First-principles data

When NaGaSe2 [I-42d] is calculated with HSE06, the calculated band gap is 2.81 eV.

We ran PBE on ReTa5B4 [#83] and found that its net magnetic moment is 0.00 μB per atom.